Calculated properties

Q: What does TM give for As$_2$SSe$_2$ (R-3m, rhombohedral)?
A: The theoretical minimum direct energy gap is 0.598 eV.

Task: estimate the PBEsol+D3(BJ) result for CSe2 (Pbcn).
Answer: theoretical minimum direct energy gap 2.453 eV

Task: estimate the WC result for Pb2Hf2ZrO8 (C2/m) (at 5 GPa).
Answer: theoretical minimum direct energy gap 3.280 eV

Task: estimate the DFT (LDA) result for Rb$_2$CaMgSb$_2$ (P-4m2, tetragonal) (with the lattice vectors of Rb$_2$CaMgBi$_2$).
Answer: theoretical minimum direct energy gap 1.178 eV

Q: What does DD-r2SCANH give for Hg$_2$InAlCl$_4$ (Cm, monoclinic)?
A: The theoretical minimum direct energy gap is 1.988 eV.

Q: What does DFT-r2SCAN give for HfZrGe2O8 (Cm)?
A: The theoretical minimum direct energy gap is 4.476 eV.

Q: What does DFT-r2SCAN give for HfGeSi$_2$O$_8$ (P3, trigonal) (-1.6% biaxial strain parallel to (0001))?
A: The theoretical minimum direct energy gap is 5.296 eV.

Task: estimate the HSE12s result for Ba$_2$SOCl$_2$ (C2, monoclinic) (with the lattice vectors of Ca$_2$SOCl$_2$).
Answer: theoretical minimum direct energy gap 4.007 eV and hole conductivity effective mass (directional harmonic mean) 1.725 m_0

Q: What does RS-DDH give for MgCdZn$_4$Se$_6$ (P3m1, trigonal)?
A: The theoretical minimum direct energy gap is 2.091 eV.

Task: estimate the GW (G0W0@HSE06) result for PbS$_2$ (P6$_3$mc, hexagonal).
Answer: theoretical minimum direct energy gap 0.798 eV

Q: What does HSE06+D3 give for SiH$_8$ (I-4m2, tetragonal) (at a pressure of 1 GPa)?
A: The theoretical minimum direct energy gap is 8.490 eV and the hole conductivity effective mass (directional harmonic mean) is 2.374 m_0.

Q: What does rVV10 give for Pb3Te2Br2 (C2/m)?
A: The theoretical minimum direct energy gap is 1.042 eV.

Q: What does CAM-B3LYP give for Cu$_2$ZnZrS$_4$ (Pmn2$_1$, orthorhombic)?
A: The theoretical minimum direct energy gap is 5.212 eV.

Task: estimate the HSE12 result for CsNa$_2$Au$_3$Sb$_2$ (R-3m, rhombohedral).
Answer: theoretical minimum direct energy gap 1.144 eV and median optical excitation energy 2.939 eV

Task: estimate the B1WC result for C$_4$H$_{12}$F$_4$O$_2$Se$_2$Sn$_2$ (P-1, triclinic) (at a pressure of 2 GPa).
Answer: theoretical minimum direct energy gap 4.922 eV

Task: estimate the HSEsol result for CdSbO$_2$F (P2$_1$/m, monoclinic) (+1% strain applied along the [010] axis).
Answer: theoretical minimum direct energy gap 3.083 eV

Q: What does DFT-HSE06 give for Ag$_2$CdGeTe$_4$ (I-42m, tetragonal) (-3% strain applied along the [100] axis)?
A: The theoretical minimum direct energy gap is 0.468 eV.

Task: estimate the optB88-vdW result for Zn$_2$ScPN$_4$ (I-4, tetragonal).
Answer: theoretical minimum direct energy gap 3.289 eV

Q: What does LAK give for CaTl$_2$Se$_2$O$_8$ (R-3m, rhombohedral) (with the lattice vectors of SrTl$_2$Se$_2$O$_8$)?
A: The theoretical minimum direct energy gap is 4.770 eV.

Task: estimate the r2SCAN0 result for C$_{12}$H$_6$N$_2$O$_2$S$_2$ (P2$_1$/c, monoclinic) (at a pressure of 2 GPa).
Answer: theoretical minimum direct energy gap 2.290 eV

Q: What does optB86b-vdW give for La$_3$AsS$_3$ (P2$_1$/m, monoclinic) (+1.6% strain applied along the [001] axis)?
A: The theoretical minimum direct energy gap is 0.383 eV.

Q: What does rev-vdW-DF2 give for SnCl$_2$ (Pnma, orthorhombic) (with the lattice vectors of SnBr$_2$)?
A: The theoretical minimum direct energy gap is 2.808 eV.
Measurements on unstrained SnCl2 (Pnma) find a band gap of 3.9 eV.

Task: estimate the DFT-HSE06 result for PbSiP$_2$ (I-42d, tetragonal).
Answer: theoretical minimum direct energy gap 0.800 eV

Q: What does B3LYP give for Al$_3$NP$_2$ (P3m1, trigonal) (with the lattice vectors of Ga$_3$NP$_2$)?
A: The theoretical minimum direct energy gap is 1.563 eV.

Task: estimate the DFT-PBEsol result for KTlPb$_2$Br$_6$ (R3, rhombohedral).
Answer: theoretical minimum direct energy gap 2.324 eV

Q: What does HSE06@PBE give for LiAg2PS4 (I-42m)?
A: The theoretical minimum direct energy gap is 2.947 eV.

Task: estimate the PBE0 result for C$_6$H$_{11}$NSe$_5$ (P1, triclinic).
Answer: theoretical minimum direct energy gap 3.095 eV

Q: What does DFT-HSE06 give for Li$_5$NCl$_2$ (Immm, orthorhombic)?
A: The theoretical minimum direct energy gap is 3.731 eV and the hole conductivity effective mass (directional harmonic mean) is 3.312 m_0.

Q: What does rMGGAC give for monoclinic benzene (C$_6$H$_6$) (P2$_1$/c, monoclinic) (at a pressure of 3 GPa)?
A: The theoretical minimum direct energy gap is 4.672 eV.

Task: estimate the r2SCAN+D3(BJ) result for CS$_2$ (R-3c, rhombohedral) (at a pressure of 1 GPa).
Answer: theoretical minimum direct energy gap 2.953 eV

Q: What does evGW0@r2SCAN give for TeAsCl (C2/m)?
A: The theoretical minimum direct energy gap is 1.863 eV.

Task: estimate the HSE06@PBE result for Tl$_3$NbP$_2$Cl$_2$ (Fmm2, orthorhombic).
Answer: theoretical minimum direct energy gap 1.787 eV